crystal  space group  theory  remark  result
BaAgVS$_4$  P2$_1$/m  r2SCAN+rVV10  -  main component V$_{zz}$ of the EFG tensor at V -2.36 ×10²¹ V/m²; vanadium electric field gradient (EFG) asymmetry parameter 0.99; V NQCC (absolute value) 2.96 MHz; highest nuclear quadrupole resonance frequency of vanadium 0.568 MHz
AgPbBrCl$_2$  P2$_1$/m  r2SCAN+rVV10 shifted to the HSE06 gap  -  refractive index at 589 nm approximately along c* 2.18; principal refractive index at 589 nm (6° from a) 2.23; index of refraction for b-polarized light (589 nm) 2.24
La$_4$InTe$_2$Se  P2/m  r2SCAN+rVV10  -  occupation n_4p per Se atom 4.5; normalized first moment of the occupied Se 4p projected density of states about E$_F$ -4.17 eV
SrGd$_2$O$_4$  Fd$\bar{3}$m  r2SCAN shifted to the HSE06 gap  -  refractive index in the long-wavelength limit 1.88; electronic dielectric constant 3.53; real part of the complex refractive index at 589 nm 1.91; ν$_d$ 37; threshold energy for direct absorption of 1 per micrometer 5.23 eV; computed absorption threshold measured from the band-gap energy 0.34 eV
MnAs$_2$O$_7$  P2$_1$  HSE06  -  computed bandgap 3.23 eV
Mg$_2$NiRh  P4/mmm  r2SCAN  metallic, and in good metals electrons carry most of the heat  bulk/shear modulus ratio 1.84; P-wave velocity V$_P$ 5.67 km s⁻¹; S-wave velocity V$_S$ 3.18 km s⁻¹; average sound velocity 3.54 km s⁻¹; Debye temperature 435 K; minimum lattice thermal conductivity 1.1 W/m-K
C$_6$H$_{10}$Cl$_2$N$_2$O  P$\bar{1}$  r2SCAN+rVV10  -  stiffness coefficient c$_{45}$ -3.3 GPa; stiffness coefficient c$_{46}$ -1.8 GPa; stiffness coefficient c$_{56}$ 1.7 GPa
CaMn2AsN  Cmcm  r2SCAN  -  magnetic moment 0.00 μB/atom